Simulation summary

At the PBEsol level, a neutral vacant Co site in Heusler VCo<sub>2</sub>Al (32-atom cell) (remark: doubtful: the average over energy may be far from the value at the Fermi level itself, and can even change the other way) shows a spin polarization near the Fermi level of 50.04 %. At the PBE+D3(BJ) level, a (100)-oriented Li<sub>2</sub>Sn<sub>5</sub> surface (P4/mbm) (5.1 Å film) shows a calculated band gap of 0.00 eV. At the PBEsol level, a (100)-oriented Ni<sub>3</sub>Fe surface (I4/mmm) (5.2 Å film) shows a work function Φ of 4.86 eV. At the PET-OMat-S (machine-learned potential) level, Hg<sub>8</sub>SeS<sub>3</sub>Te<sub>4</sub> (P3m1) shows a volume per atom of 32.4 Å^3/atom. According to HSE06+D3(BJ)-ATM, a 2D sheet of SnO (Pmn2<sub>1</sub>) (1 layer) has an ionization potential of 5.98 eV. As measured, SnO (P4/nmm) has an ionisation energy of 4.65 eV (film, p-type, measured in air, photoelectron spectroscopy in air). At the SevenNet-0 (machine-learned potential) level, MgZn4O5 (Cm) shows a volume per atom of 12.4 Å^3/atom. According to HSE06@PBE, a N-on-O substitution (next to 3 Al) in In<sub>2</sub>GaAlO<sub>6</sub> (P-6m2) (1 in 18) has a calculated largest energy gap near the Fermi level of 2.676 eV, a calculated electronic gap between occupied and empty levels of 2.676 eV, a net μ<sub>spin</sub> per cell of 1 μ_B and a maximum local spin moment of 0.292 μ_B. According to PBEsol, a (100)-oriented Rh2O3(II)-type In<sub>2</sub>O<sub>3</sub> surface (15.9 Å film) has a calculated band gap of 0.96 eV. As measured, bulk In2O3 (bixbyite, Ia-3) has an optical gap of 3.71 eV.